First-principles data

According to PET-OMat-S (machine-learned potential), trigonal lead manganese chloride PbMn2Cl6 in P-31m has a formation energy of -1.31 eV/atom.

According to HSE, orthorhombic yttrium cobalt boride YCo2B2 in Fddd (remark: doubtful: it includes the strain energy of another functional's geometry) has a formation energy of -0.31 eV/atom.

At the PET-OMat-S (machine-learned potential) level, orthorhombic Mn2Fe2PdPt5Ni6 in Fmm2 shows a formation energy of -0.22 eV/atom.

According to GGA-PBEsol, orthorhombic barium aluminum copper sulfide BaAlCuS3 in Cmcm has a formation energy of -1.22 eV/atom.